- Mn3Ni34O40 in I4/mmm, No. 139: Boltzmann equation in r2SCAN+U mean relative phonon linewidth at 300 K (r2SCAN+U) 1.5 %
- Fe14O15 in P-1: Boltzmann equation in r2SCAN+U mean relative phonon linewidth at 300 K (r2SCAN+U) 3.2 %
- BaCu3O4 in Cmmm: Boltzmann equation in r2SCAN+U mean relative phonon linewidth at 300 K (r2SCAN+U) 2.6 %
- MnO2 in I4/m, temperature: 300: Boltzmann equation in r2SCAN+U mean relative phonon linewidth at 300 K (r2SCAN+U) 0.4 %, wave-like tunneling fraction of the lattice thermal conductivity at 300 K from the Boltzmann transport equation with r2SCAN+U 0.37 %
- Mn3Mg8O11 in R-3m, No. 166: Boltzmann equation in r2SCAN+U mean relative phonon linewidth at 300 K (r2SCAN+U) 1.5 %